DFT results

Task: estimate the r²SCAN result for an O atom (bonded to 3 Ga; 3.19 Å from the defect) at an O vacancy holding two H (charge 0; as two H on metals; the missing O was bonded to 3 Ga and 1 Zn; nearest metals Ga at 1.7 Å, Ga at 2.0 Å, Ga at 2.4 Å, Zn at 2.7 Å and Ga at 3.5 Å) in a-In–Ga–Zn–O with cation ratio In:Ga:Zn = 1:4:1 (remark: not checked against measurements; a learned potential made the glass; with the core hole its sign may differ).
Answer: O 1s binding energy shift in the initial-state approximation, relative to the O mean in the pristine film 0.28 eV and ΔE_B(O 1s, initial state) with respect to the same site in the defect-free cell 0.06 eV

Q: What does r²SCAN give for an O atom (bonded to 2 In and 2 Ga; 2.75 Å from the defect) at an O vacancy holding two H (charge 0; as two H on metals; the missing O was bonded to 3 Ga; nearest metals Ga at 1.9 Å, Ga at 2.3 Å, Ga at 2.7 Å, Ga at 3.0 Å and Ga at 3.3 Å) in indium gallium oxide (amorphous, 1 In per 2 Ga) (remark: not checked against measurements; a learned potential made the glass; includes a lasting rearrangement of the glass; with the core hole its sign may differ)?
A: The O 1s binding energy shift in the initial-state approximation, relative to the O mean in the pristine film is 0.02 eV and the ΔE_B(O 1s, initial state) with respect to the same site in the defect-free cell is -0.22 eV.

Q: What does r²SCAN give for an O atom (bonded to 3 In and 1 Zn; 2.85 Å from the defect) at an O vacancy holding one H (charge -1; as H on metal; the missing O was bonded to 2 In and 2 Zn; nearest metals In at 1.4 Å, In at 2.3 Å, Zn at 2.4 Å, Zn at 3.1 Å and Zn at 3.1 Å) in amorphous In-Ga-Zn oxide (In:Ga:Zn = 2:1:3) (remark: not checked against measurements; a learned potential made the glass; it may ionize in a larger cell; metals trap two of the electrons, and in HSE06 such forms are almost never as stable as charge +1; without the cell's charged background, about 0.2 eV higher per unit of positive charge; with the core hole its sign may differ)?
A: The O 1s binding energy shift in the initial-state approximation, relative to the O mean in the pristine film is -0.10 eV and the ΔE_B(O 1s, initial state) with respect to the same site in the defect-free cell is 0.06 eV.

Task: estimate the r²SCAN result for an O atom (bonded to 1 Ga and 3 Zn; 3.44 Å from the defect) at interstitial H (charge -1; as a hydroxyl; nearest metals Ga at 2.4 Å, Zn at 2.5 Å, Zn at 3.1 Å, Ga at 3.1 Å and Zn at 3.2 Å) in gallium zinc oxide (amorphous, 2 Ga per 1 Zn) (remark: not checked against measurements; a learned potential made the glass; it may ionize in a larger cell; metals trap two of the electrons; without the cell's charged background, about 0.2 eV higher per unit of positive charge; with the core hole its sign may differ).
Answer: O 1s binding energy shift in the initial-state approximation, relative to the O mean in the pristine film -0.05 eV and ΔE_B(O 1s, initial state) with respect to the same site in the defect-free cell -0.24 eV

Task: estimate the r²SCAN result for an O atom (bonded to 4 Zn; 3.90 Å from the defect) at interstitial H (charge -1; as H on metal; nearest metals In at 1.9 Å, Zn at 2.0 Å, In at 2.2 Å, In at 3.2 Å and In at 3.2 Å) in amorphous In-Zn oxide (In:Zn = 1:2) (remark: not checked against measurements; a learned potential made the glass; usually not the lowest form at this charge; without the cell's charged background, about 0.2 eV higher per unit of positive charge; with the core hole its sign may differ).
Answer: O 1s binding energy shift in the initial-state approximation, relative to the O mean in the pristine film 0.18 eV and ΔE_B(O 1s, initial state) with respect to the same site in the defect-free cell -0.08 eV

Task: estimate the r²SCAN result for an O atom (bonded to 1 In and 2 Ga; 2.80 Å from the defect) at an O vacancy with one H 3.4 Å away (charge -1; as H on metal; the missing O was bonded to 2 In, 1 Ga and 1 Zn; the metals nearest to the vacant site are In at 1.9 Å, In at 1.9 Å, In at 2.5 Å, Zn at 2.5 Å and Ga at 3.3 Å) in amorphous In-Ga-Zn oxide (In:Ga:Zn = 3:1:1) (remark: not checked against measurements; a learned potential made the glass; metals trap two of the electrons, and in HSE06 such forms are almost never as stable as charge +1; without the cell's charged background, about 0.2 eV higher per unit of positive charge; with the core hole its sign may differ).
Answer: O 1s binding energy shift in the initial-state approximation, relative to the O mean in the pristine film 0.00 eV and ΔE_B(O 1s, initial state) with respect to the same site in the defect-free cell -0.03 eV

Q: What does r²SCAN give for an O atom (bonded to 1 In and 2 Ga; 4.00 Å from the defect) at interstitial H (charge +1; as a hydroxyl; nearest metals Ga at 2.4 Å, Ga at 2.5 Å, Ga at 3.2 Å, Ga at 3.2 Å and In at 3.5 Å) in a-In–Ga–Zn–O with cation ratio In:Ga:Zn = 2:3:1 (remark: not checked against measurements; a learned potential made the glass; includes a lasting rearrangement of the glass; without the cell's charged background, about 0.2 eV higher per unit of positive charge; with the core hole its sign may differ)?
A: The O 1s binding energy shift in the initial-state approximation, relative to the O mean in the pristine film is -0.43 eV and the ΔE_B(O 1s, initial state) with respect to the same site in the defect-free cell is 0.13 eV.

Task: estimate the r²SCAN result for an O atom (bonded to 2 In, 1 Ga and 1 Zn; 2.80 Å from the defect) at an O vacancy with one H 2.2 Å away (charge -1; as H on metal; the missing O was bonded to 1 In and 2 Ga; the metals nearest to the vacant site are Ga at 1.0 Å, Ga at 1.8 Å, In at 2.7 Å, In at 3.0 Å and Zn at 3.4 Å) in a-In–Ga–Zn–O with cation ratio In:Ga:Zn = 2:1:1 (remark: not checked against measurements; a learned potential made the glass; metals trap two of the electrons, and in HSE06 such forms are almost never as stable as charge +1; without the cell's charged background, about 0.2 eV higher per unit of positive charge; with the core hole its sign may differ).
Answer: O 1s binding energy shift in the initial-state approximation, relative to the O mean in the pristine film -0.18 eV and ΔE_B(O 1s, initial state) with respect to the same site in the defect-free cell -0.01 eV

Task: estimate the r²SCAN result for an O atom (bonded to 4 Ga; 3.01 Å from the defect) at interstitial H (charge +1; as a hydroxyl; nearest metals Ga at 2.4 Å, Ga at 2.5 Å, Ga at 2.9 Å, In at 3.0 Å and Ga at 3.1 Å) in indium gallium oxide (amorphous, 1 In per 5 Ga) (remark: not checked against measurements; a learned potential made the glass; includes a lasting rearrangement of the glass; without the cell's charged background, about 0.2 eV higher per unit of positive charge; with the core hole its sign may differ).
Answer: O 1s binding energy shift in the initial-state approximation, relative to the O mean in the pristine film 0.27 eV and ΔE_B(O 1s, initial state) with respect to the same site in the defect-free cell -0.09 eV

Q: What does r²SCAN give for an O atom (neighbours Ga at 1.88 Å (which has 4 O), Zn at 2.06 Å (4 O), Zn at 2.09 Å (4 O), In at 2.17 Å (5 O); 2.38 Å from the defect) at an O vacancy (charge +2; the missing O was bonded to 1 Ga and 3 Zn; nearest metals Zn at 2.2 Å, Ga at 2.3 Å, Zn at 2.5 Å, Zn at 2.6 Å and Ga at 3.1 Å) in amorphous In-Ga-Zn oxide (In:Ga:Zn = 1:3:6) (remark: not checked against measurements; a learned potential made the glass; includes a lasting rearrangement of the glass; without the cell's charged background, about 0.2 eV higher per unit of positive charge; with the core hole its sign may differ)?
A: The O 1s binding energy shift in the initial-state approximation, relative to the O mean in the pristine film is 0.66 eV and the ΔE_B(O 1s, initial state) with respect to the same site in the defect-free cell is 0.50 eV.

Task: estimate the r²SCAN result for an O atom (bonded to 2 In and 1 Ga; 3.06 Å from the defect) at interstitial H (charge -1; as H on metal; nearest metals Ga at 1.6 Å, In at 2.3 Å, In at 2.9 Å, In at 3.5 Å and In at 3.6 Å) in amorphous In-Ga oxide (In:Ga = 2:1) (remark: not checked against measurements; a learned potential made the glass; usually not the lowest form at this charge; includes a lasting rearrangement of the glass; without the cell's charged background, about 0.2 eV higher per unit of positive charge; with the core hole its sign may differ).
Answer: O 1s binding energy shift in the initial-state approximation, relative to the O mean in the pristine film -0.38 eV and ΔE_B(O 1s, initial state) with respect to the same site in the defect-free cell 0.15 eV

Q: What does r²SCAN give for an O atom (bonded to 4 In; 2.84 Å from the defect) at an O vacancy (charge +2; the missing O was bonded to 3 In and 1 Zn; nearest metals In at 2.3 Å, In at 2.5 Å, In at 2.6 Å, In at 2.8 Å and Zn at 2.9 Å) in indium zinc oxide (amorphous, 2 In per 1 Zn) (remark: not checked against measurements; a learned potential made the glass; includes a lasting rearrangement of the glass; without the cell's charged background, about 0.2 eV higher per unit of positive charge; with the core hole its sign may differ)?
A: The O 1s binding energy shift in the initial-state approximation, relative to the O mean in the pristine film is -0.14 eV and the ΔE_B(O 1s, initial state) with respect to the same site in the defect-free cell is 0.03 eV.

Q: What does r²SCAN give for an O atom (bonded to 1 In and 3 Zn; 3.11 Å from the defect) at interstitial H (charge -1; as H on metal; nearest metals Zn at 1.6 Å, Ga at 2.2 Å, Ga at 2.6 Å, Ga at 3.0 Å and Zn at 3.1 Å) in a-In–Ga–Zn–O with cation ratio In:Ga:Zn = 1:1:4 (remark: not checked against measurements; a learned potential made the glass; usually not the lowest form at this charge; includes a lasting rearrangement of the glass; without the cell's charged background, about 0.2 eV higher per unit of positive charge; with the core hole its sign may differ)?
A: The O 1s binding energy shift in the initial-state approximation, relative to the O mean in the pristine film is 0.22 eV and the ΔE_B(O 1s, initial state) with respect to the same site in the defect-free cell is -0.12 eV.

Task: estimate the r²SCAN result for an O atom (bonded to 3 In and 1 Ga; 2.60 Å from the defect) at an O vacancy holding one H (charge -1; as H on metal; the missing O was bonded to 3 In and 1 Ga; nearest metals Ga at 1.7 Å, In at 1.9 Å, In at 2.4 Å, In at 2.5 Å and In at 3.6 Å) in indium gallium oxide (amorphous, 3 In per 1 Ga) (remark: not checked against measurements; a learned potential made the glass; it may ionize in a larger cell; metals trap two of the electrons, and in HSE06 such forms are almost never as stable as charge +1; without the cell's charged background, about 0.2 eV higher per unit of positive charge; with the core hole its sign may differ).
Answer: O 1s binding energy shift in the initial-state approximation, relative to the O mean in the pristine film 0.69 eV and ΔE_B(O 1s, initial state) with respect to the same site in the defect-free cell -0.15 eV

Task: estimate the r²SCAN result for an O atom (bonded to 3 Ga; 2.51 Å from the defect) at an O vacancy (charge +2; the missing O was bonded to 3 Ga; nearest metals Ga at 2.2 Å, Ga at 2.3 Å, Ga at 2.4 Å, Ga at 2.9 Å and Ga at 3.3 Å) in gallium zinc oxide (amorphous, 5 Ga per 1 Zn) (remark: not checked against measurements; a learned potential made the glass; without the cell's charged background, about 0.2 eV higher per unit of positive charge; with the core hole its sign may differ).
Answer: O 1s binding energy shift in the initial-state approximation, relative to the O mean in the pristine film 1.18 eV and ΔE_B(O 1s, initial state) with respect to the same site in the defect-free cell 0.72 eV

Q: What does r²SCAN give for an O atom (bonded to 1 In, 1 Ga and 1 Zn; 2.93 Å from the defect) at an O vacancy holding one H (charge +1; as H on metal; the missing O was bonded to 1 In, 1 Ga and 2 Zn; nearest metals In at 2.0 Å, Zn at 2.1 Å, Zn at 2.3 Å, Ga at 2.5 Å and In at 3.6 Å) in a-In–Ga–Zn–O with cation ratio In:Ga:Zn = 3:2:1 (remark: not checked against measurements; a learned potential made the glass; includes a lasting rearrangement of the glass; without the cell's charged background, about 0.2 eV higher per unit of positive charge; with the core hole its sign may differ)?
A: The O 1s binding energy shift in the initial-state approximation, relative to the O mean in the pristine film is -0.17 eV and the ΔE_B(O 1s, initial state) with respect to the same site in the defect-free cell is 0.03 eV.

Q: What does r²SCAN give for an O atom (bonded to 2 Ga and 1 Zn; 3.90 Å from the defect) at an O vacancy (charge +2; the missing O was bonded to 2 In, 1 Ga and 1 Zn; nearest metals Ga at 2.1 Å, In at 2.3 Å, Zn at 2.6 Å, In at 3.1 Å and Zn at 3.3 Å) in a-In–Ga–Zn–O with cation ratio In:Ga:Zn = 1:2:1 (remark: not checked against measurements; a learned potential made the glass; without the cell's charged background, about 0.2 eV higher per unit of positive charge; with the core hole its sign may differ)?
A: The O 1s binding energy shift in the initial-state approximation, relative to the O mean in the pristine film is 0.40 eV and the ΔE_B(O 1s, initial state) with respect to the same site in the defect-free cell is 0.55 eV.

Q: What does r²SCAN give for an O atom (bonded to 4 In; 3.82 Å from the defect) at interstitial H (charge +1; as a hydroxyl; nearest metals In at 2.4 Å, In at 2.6 Å, In at 2.7 Å, In at 2.9 Å and In at 3.0 Å) in In2O3 (amorphous) (remark: not checked against measurements; a learned potential made the glass; without the cell's charged background, about 0.2 eV higher per unit of positive charge; with the core hole its sign may differ)?
A: The O 1s binding energy shift in the initial-state approximation, relative to the O mean in the pristine film is 0.75 eV and the ΔE_B(O 1s, initial state) with respect to the same site in the defect-free cell is 0.02 eV.

Q: What does r²SCAN give for an O atom (neighbours Ga at 1.94 Å (which has 4 O), Zn at 2.01 Å (4 O), Zn at 2.04 Å (4 O), Ga at 2.14 Å (4 O); 2.61 Å from the defect) at an O vacancy (charge 0; the missing O was bonded to 3 Ga; nearest metals Ga at 1.6 Å, Ga at 1.7 Å, Ga at 2.4 Å, Zn at 3.0 Å and Zn at 3.4 Å) in amorphous Ga-Zn oxide (Ga:Zn = 1:1) (remark: not checked against measurements; a learned potential made the glass; with the core hole its sign may differ)?
A: The O 1s binding energy shift in the initial-state approximation, relative to the O mean in the pristine film is 0.77 eV and the ΔE_B(O 1s, initial state) with respect to the same site in the defect-free cell is 0.61 eV.

Task: estimate the r²SCAN result for an O atom (bonded to 2 In and 2 Ga; 3.53 Å from the defect) at two interstitial H from a split H2 (charge 0; as one H on metal and a hydroxyl; the metals nearest to either H are In at 1.8 Å, Ga at 2.3 Å, In at 2.7 Å, In at 2.7 Å and In at 2.8 Å) in indium gallium oxide (amorphous, 1 In per 1 Ga) (remark: not checked against measurements; a learned potential made the glass; with the core hole its sign may differ).
Answer: O 1s binding energy shift in the initial-state approximation, relative to the O mean in the pristine film 0.36 eV and ΔE_B(O 1s, initial state) with respect to the same site in the defect-free cell 0.17 eV

Task: estimate the r²SCAN result for an O atom (bonded to 1 In, 1 Ga and 2 Zn; 2.89 Å from the defect) at an O vacancy (charge +2; the missing O was bonded to 1 In, 1 Ga and 1 Zn; nearest metals Zn at 1.9 Å, In at 2.2 Å, Zn at 2.5 Å, Ga at 3.1 Å and Zn at 3.4 Å) in a-InGaZnO4 cooled at a rate of 270 × 10¹² K/s (remark: not checked against measurements; a learned potential made the glass; includes a lasting rearrangement of the glass; without the cell's charged background, about 0.2 eV higher per unit of positive charge; with the core hole its sign may differ).
Answer: O 1s binding energy shift in the initial-state approximation, relative to the O mean in the pristine film 0.50 eV and ΔE_B(O 1s, initial state) with respect to the same site in the defect-free cell 0.31 eV

Task: estimate the r²SCAN result for an O atom (bonded to 1 In, 1 Ga and 2 Zn; 2.54 Å from the defect) at an O vacancy holding one H (charge -1; as H on metal; the missing O was bonded to 1 In, 1 Ga and 1 Zn; nearest metals Ga at 1.5 Å, Zn at 1.9 Å, In at 2.0 Å, Zn at 3.4 Å and Zn at 3.7 Å) in a-In–Ga–Zn–O with cation ratio In:Ga:Zn = 2:1:2 (remark: not checked against measurements; a learned potential made the glass; it may ionize in a larger cell; metals trap two of the electrons, and in HSE06 such forms are almost never as stable as charge +1; without the cell's charged background, about 0.2 eV higher per unit of positive charge; with the core hole its sign may differ).
Answer: O 1s binding energy shift in the initial-state approximation, relative to the O mean in the pristine film 0.68 eV and ΔE_B(O 1s, initial state) with respect to the same site in the defect-free cell -0.17 eV

Task: estimate the r²SCAN result for an O atom (bonded to 3 In and 1 Zn; 3.02 Å from the defect) at interstitial H (charge -1; as a hydroxyl; nearest metals In at 2.7 Å, In at 2.8 Å, Zn at 2.9 Å, In at 3.2 Å and In at 3.3 Å) in amorphous In-Ga-Zn oxide (In:Ga:Zn = 10:1:1) (remark: not checked against measurements; a learned potential made the glass; it may ionize in a larger cell; metals trap two of the electrons, and in HSE06 such forms are almost never as stable as charge +1; without the cell's charged background, about 0.2 eV higher per unit of positive charge; with the core hole its sign may differ).
Answer: O 1s binding energy shift in the initial-state approximation, relative to the O mean in the pristine film 0.09 eV and ΔE_B(O 1s, initial state) with respect to the same site in the defect-free cell -0.20 eV

Q: What does r²SCAN give for an O atom (bonded to 3 In and 1 Zn; 3.80 Å from the defect) at interstitial H (charge -1; as a hydroxyl; nearest metals Ga at 2.4 Å, Ga at 2.5 Å, In at 2.6 Å, In at 2.7 Å and Zn at 3.2 Å) in a-In–Ga–Zn–O with cation ratio In:Ga:Zn = 3:1:2 (remark: not checked against measurements; a learned potential made the glass; it may ionize in a larger cell; metals trap two of the electrons, and in HSE06 such forms are almost never as stable as charge +1; without the cell's charged background, about 0.2 eV higher per unit of positive charge; with the core hole its sign may differ)?
A: The O 1s binding energy shift in the initial-state approximation, relative to the O mean in the pristine film is -0.29 eV and the ΔE_B(O 1s, initial state) with respect to the same site in the defect-free cell is -0.06 eV.

Task: estimate the r²SCAN result for an O atom (bonded to 3 In; 3.97 Å from the defect) at an O vacancy (charge +2; the missing O was bonded to 3 In and 1 Zn; nearest metals Zn at 1.3 Å, In at 2.3 Å, In at 2.4 Å, In at 2.9 Å and Zn at 3.2 Å) in indium zinc oxide (amorphous, 5 In per 1 Zn) (remark: not checked against measurements; a learned potential made the glass; includes a lasting rearrangement of the glass; without the cell's charged background, about 0.2 eV higher per unit of positive charge; with the core hole its sign may differ).
Answer: O 1s binding energy shift in the initial-state approximation, relative to the O mean in the pristine film -0.17 eV and ΔE_B(O 1s, initial state) with respect to the same site in the defect-free cell -0.33 eV

Task: estimate the r²SCAN result for an O atom (bonded to 1 In, 1 Ga and 2 Zn; 3.33 Å from the defect) at an O vacancy (charge 0; the missing O was bonded to 2 Ga and 1 Zn; nearest metals Ga at 1.5 Å, Ga at 1.5 Å, Zn at 2.0 Å, Ga at 2.9 Å and Zn at 3.5 Å) in amorphous In-Ga-Zn oxide (In:Ga:Zn = 1:3:2) (remark: not checked against measurements; a learned potential made the glass; with the core hole its sign may differ).
Answer: O 1s binding energy shift in the initial-state approximation, relative to the O mean in the pristine film 0.23 eV and ΔE_B(O 1s, initial state) with respect to the same site in the defect-free cell 0.09 eV

Q: What does r²SCAN give for an O atom (bonded to 1 In and 3 Zn; 3.51 Å from the defect) at an O vacancy with one H 2.4 Å away (charge -1; as H on metal; the missing O was bonded to 1 In and 3 Zn; the metals nearest to the vacant site are In at 1.7 Å, Zn at 1.8 Å, Zn at 2.0 Å, Zn at 2.3 Å and In at 3.3 Å) in indium zinc oxide (amorphous, 1 In per 3 Zn) (remark: not checked against measurements; a learned potential made the glass; it may ionize in a larger cell; metals trap two of the electrons, and in HSE06 such forms are almost never as stable as charge +1; without the cell's charged background, about 0.2 eV higher per unit of positive charge; with the core hole its sign may differ)?
A: The O 1s binding energy shift in the initial-state approximation, relative to the O mean in the pristine film is -0.35 eV and the ΔE_B(O 1s, initial state) with respect to the same site in the defect-free cell is -0.17 eV.

Task: estimate the r²SCAN result for an O atom (bonded to 1 Ga and 3 Zn; 3.16 Å from the defect) at an O vacancy holding one H (charge -1; as H on metal; the missing O was bonded to 2 In and 2 Zn; nearest metals Zn at 1.7 Å, Zn at 2.0 Å, In at 2.3 Å, In at 2.4 Å and Ga at 3.5 Å) in amorphous In-Ga-Zn oxide (In:Ga:Zn = 5:1:3) (remark: not checked against measurements; a learned potential made the glass; it may ionize in a larger cell; metals trap two of the electrons, and in HSE06 such forms are almost never as stable as charge +1; without the cell's charged background, about 0.2 eV higher per unit of positive charge; with the core hole its sign may differ).
Answer: O 1s binding energy shift in the initial-state approximation, relative to the O mean in the pristine film 0.70 eV and ΔE_B(O 1s, initial state) with respect to the same site in the defect-free cell 0.06 eV

Q: What does r²SCAN give for an O atom (bonded to 3 Zn; 2.81 Å from the defect) at an O vacancy holding two H (charge +2; as one H on metal and a hydroxyl; the missing O was bonded to 1 Ga and 3 Zn; nearest metals Ga at 1.8 Å, Zn at 1.9 Å, Zn at 2.5 Å, Ga at 3.2 Å and Zn at 3.2 Å) in gallium zinc oxide (amorphous, 1 Ga per 5 Zn) (remark: not checked against measurements; a learned potential made the glass; without the cell's charged background, about 0.2 eV higher per unit of positive charge; with the core hole its sign may differ)?
A: The O 1s binding energy shift in the initial-state approximation, relative to the O mean in the pristine film is -0.13 eV and the ΔE_B(O 1s, initial state) with respect to the same site in the defect-free cell is 0.06 eV.

Q: What does r²SCAN give for an O atom (of a hydroxyl; neighbours Ga at 2.21 Å (which has 5 O), In at 2.22 Å (5 O), In at 2.32 Å (5 O); H at 0.979 Å; 0.98 Å from the defect) at an O vacancy holding two H (charge +2; as one H on metal and a hydroxyl; the missing O was bonded to 3 In; nearest metals In at 2.1 Å, In at 2.1 Å, In at 2.2 Å, In at 3.0 Å and In at 3.5 Å) in a-In–Ga–Zn–O with cation ratio In:Ga:Zn = 4:1:1 (remark: not checked against measurements; a learned potential made the glass; the structure isn't a minimum in HSE06; without the cell's charged background, about 0.2 eV higher per unit of positive charge; with the core hole its sign may differ)?
A: The O 1s binding energy shift in the initial-state approximation, relative to the O mean in the pristine film is 1.45 eV and the ΔE_B(O 1s, initial state) with respect to the same site in the defect-free cell is 1.54 eV.

Task: estimate the r²SCAN result for an O atom (bonded to 1 Ga and 2 Zn; 2.96 Å from the defect) at an O vacancy holding one H (charge -1; as H on metal; the missing O was bonded to 1 Ga and 3 Zn; nearest metals Zn at 1.8 Å, Zn at 1.9 Å, Zn at 1.9 Å, Ga at 2.3 Å and Zn at 3.2 Å) in gallium zinc oxide (amorphous, 1 Ga per 2 Zn) (remark: not checked against measurements; a learned potential made the glass; metals trap two of the electrons, and in HSE06 such forms are almost never as stable as charge +1; without the cell's charged background, about 0.2 eV higher per unit of positive charge; with the core hole its sign may differ).
Answer: O 1s binding energy shift in the initial-state approximation, relative to the O mean in the pristine film -0.54 eV and ΔE_B(O 1s, initial state) with respect to the same site in the defect-free cell -0.14 eV